Computed values

Task: estimate the rMS-RPBEl result for Zn2InN (P63/mmc).
Answer: mean atomic volume 15.5 A^3/atom

Q: What does r²SCAN give for Mg4SO3 (Amm2)?
A: The density ρ is 2.510 g/cm³, the mean nearest-neighbor separation is 2.018 angstrom, the a is 3.436 angstrom, the unit-cell edge length b is 7.896 angstrom, the cell length c is 8.646 angstrom and the average bond length from S to its 4 closest atoms is 2.343 angstrom.

Q: What does HSE give for HfZrCoNi (Amm2) ((001)-plane biaxial strain: +1%)?
A: The mean atomic volume is 16.1 A^3/atom.

Task: estimate the r²SCAN result for K2Ca2I5Br (Amm2).
Answer: computed energy gap 4.07 eV

Task: estimate the GGA-PBEsol result for AlMo5 (Cmmm).
Answer: lowest zone-center optical phonon frequency (negative if imaginary) 136.2 cm-1

Q: What does PET-OMAD-S (machine-learned potential) give for In2Ga2AlAs5 (I-4m2)?
A: The E_f is -0.28 eV/atom.

Q: What does RS-DDH give for LiIn2SbTe2 (I-4m2) ((110)-plane biaxial strain: -1.5%)?
A: The computed direct gap Eg,dir is 1.042 eV.

Q: What does GGA-PBEsol give for B2AsSb (R3m) (-3% strain applied along the [1-100] axis) (remark: without LO-TO splitting)?
A: The highest optical phonon frequency at Γ is 685 cm-1.

Q: What does DD-r2SCANH give for AsPO4 (Cmcm)?
A: The computed direct gap Eg,dir is 7.170 eV.

Task: estimate the HSEsol result for TaMnIr2 (P4/mmm) (remark: doubtful: it relaxed to a cell whose proportions differ from the given one's by over 8%).
Answer: computed energy gap 0.00 eV

Q: What does PET-OMAD-S (machine-learned potential) give for Cs2SrCdCl6 (Fm-3m)?
A: The lowest zone-center optical phonon frequency (negative if imaginary) is -36.05 cm-1.

Task: estimate the r²SCAN result for KCuH2 (C2/m) (+1% strain applied along the [001] axis).
Answer: computed direct gap Eg,dir 1.782 eV